Calculated properties

## monoclinic BaSbAs in P21/m, -0.5% uniaxial strain along [001]
PBEsol results
E(ε) − E(0): 0.111 meV/atom
uniaxial normal stress (compression negative): -0.218 GPa

## orthorhombic Pb2SnS3 in Amm2, -0.5% uniaxial strain along [001]
r2SCAN+rVV10 results
E(ε) − E(0): 0.134 meV/atom
uniaxial normal stress (compression negative): -0.281 GPa

## SiO2 in Ia-3d, +1.5% biaxial strain in the (111) plane, other dimensions held
PBEsol results
E(ε) − E(0): 4.919 meV/atom
average in-plane stress (tensile positive): 2.986 GPa

## triclinic Fe9Al8In4 in P1, +2.25% biaxial strain in the (100) plane, other dimensions held
SevenNet-l3i5 (machine-learned potential) results
E(ε) − E(0): 11.45 meV/atom
average in-plane stress (tensile positive): 5.070 GPa

## monoclinic Sr2WTiO6 in C2/m, -1.6% uniaxial strain along [100]
SevenNet-l3i5 (machine-learned potential) results
E(ε) − E(0): 1.676 meV/atom
uniaxial normal stress (compression negative): -1.970 GPa

## monoclinic Sr4Ni3PdIn4 in Pm, -2% biaxial strain in the (010) plane
PBEsol results
remark: doubtful
E(ε) − E(0): 4.923 meV/atom

## tetragonal In4GaN5 in I-4, +2.4% biaxial strain in the (001) plane, other dimensions held
SOGGA11 results
E(ε) − E(0): 14.63 meV/atom
average in-plane stress (tensile positive): 6.484 GPa

## CuCd2GaS4 in I-42m, -1.5% uniaxial strain along [001]
MACE-MPA-0 (machine-learned potential) results
E(ε) − E(0): 0.668 meV/atom
uniaxial normal stress (compression negative): -0.613 GPa

## HfWN2 in P-6, +1.6% biaxial strain in the (10-10) plane, other dimensions held
MACE-MPA-0 (machine-learned potential) results
E(ε) − E(0): 8.376 meV/atom
average in-plane stress (tensile positive): 7.037 GPa

## SiTe in Cmc21, -0.75% uniaxial strain along [001]
r2SCAN+rVV10 results
E(ε) − E(0): 0.527 meV/atom
uniaxial normal stress (compression negative): -0.772 GPa

## monoclinic RbLi3S2 in C2/m, +2.25% biaxial strain in the (100) plane
LDA results
E(ε) − E(0): 3.385 meV/atom
average in-plane stress (tensile positive): 1.214 GPa

## post-perovskite MgGeO3 in Cmcm, +1% biaxial strain in the (100) plane
rigid-ion Morse (force field) results
E(ε) − E(0): 2.338 meV/atom
average in-plane stress (tensile positive): 3.911 GPa

## tetragonal TaP (tantalum phosphide) in I41md, -3% biaxial strain in the (100) plane
MACE-MPA-0 (machine-learned potential) results
E(ε) − E(0): 36.59 meV/atom
average in-plane stress (tensile positive): -13.12 GPa

## wurtzite-stannite CZTS, +1.2% biaxial strain in the (010) plane
r2SCAN results
E(ε) − E(0): 2.340 meV/atom
average in-plane stress (tensile positive): 1.586 GPa

## orthorhombic Y2Au3Si in Pmm2, +1.5% biaxial strain in the (100) plane, other dimensions held
r2SCAN results
remark: doubtful
E(ε) − E(0): 9.185 meV/atom

## ZrGa2-type TiAl2, +4.5% shear strain between [001] and [010]
MACE-MPA-0 (machine-learned potential) results
E(ε) − E(0): 9.926 meV/atom
shear stress: 4.491 GPa

## C16H24Cl2N2O4 in P-1, +2% biaxial strain in the (001) plane
r2SCAN+D3(BJ)-ATM results
E(ε) − E(0): 0.456 meV/atom
average in-plane stress (tensile positive): 0.405 GPa

## monoclinic Cd5HgS3TeSe2 in Cm, -0.8% biaxial strain in the (001) plane
Stillinger-Weber (force field) results
E(ε) − E(0): 1.126 meV/atom
average in-plane stress (tensile positive): -0.835 GPa

## monoclinic YWAs3 in P21/m, -1% biaxial strain in the (001) plane
PBEsol results
E(ε) − E(0): 1.046 meV/atom
average in-plane stress (tensile positive): -0.514 GPa

## NaCl-type cadmium sulfide, -1.5% biaxial strain in the (110) plane
PBEsol results
E(ε) − E(0): 4.033 meV/atom
average in-plane stress (tensile positive): -2.175 GPa

## monoclinic La2TaNbO8 in C2, -1.5% biaxial strain in the (100) plane
PBEsol results
E(ε) − E(0): 4.166 meV/atom
average in-plane stress (tensile positive): -3.327 GPa

## trigonal Sn4CGe3 in P3m1, +3.6% shear strain between [0001] and [1-100]
GFN1-xTB (tight binding) results
E(ε) − E(0): -0.687 meV/atom
shear stress: 0.442 GPa

## rhombohedral V7Cr6 in R-3m, +4.5% biaxial strain in the (0001) plane
PBEsol results
E(ε) − E(0): 46.70 meV/atom
average in-plane stress (tensile positive): 13.03 GPa

## zinc blende SiGe in F-43m, +2% uniaxial strain along [001], other dimensions held
Tersoff (force field) results
E(ε) − E(0): 3.711 meV/atom
uniaxial normal stress (compression negative): 2.766 GPa